Calculated properties

* Ta$_{36}$SnSi$_{17}$C$_{18}$ [P-6m2, hexagonal]: DFT (PBEsol) elastic shear modulus 119 GPa, Young modulus 306 GPa
* Zr7RhInAl [P4/mmm]: DFT (r2SCAN) V/N 20.8 Å3/atom
* CoNiSn [P6$_{3}$/mmc, hexagonal]: DFT (r2SCAN) ρ 9.47 g/cm^3, formation energy ΔE$_{cp}$ relative to the most competing phases 157 meV atom⁻¹, cohesive energy (E$_{coh}$) 4.20 eV atom⁻¹, DOS at E$_{F}$ 0.30 per eV per atom
* (As$_{4}$SeS$_{2}$)(As$_{4}$S$_{3}$)$_{2}$ [Cm, monoclinic]: r2SCAN+rVV10 formation energy -0.12 eV atom⁻¹
* stannite-type Cu$_{2}$ZnSiS$_{4}$: HSE06 with spin-orbit coupling calculated energy band gap 2.53 eV [experimental value: Cu2ZnSiS4 (wurtz-stannite, Pmn21): band gap = 3.1 eV (indirect, E parallel to c, extrapolated to 0 K)]
* MoFeSn (110) [F-43m, cubic], no spin: DFT (r2SCAN) WF 4.55 eV
* Na3GaAs2 [Ibam]: DFT (r2SCAN) ρ 3.27 g/cm^3, formation energy ΔE$_{cp}$ relative to the most competing phases 0 meV atom⁻¹, cohesive energy (E$_{coh}$) 2.54 eV atom⁻¹
* CaZnSi [P6$_{3}$/mmc, hexagonal]: DFT (r2SCAN) compression modulus 60 GPa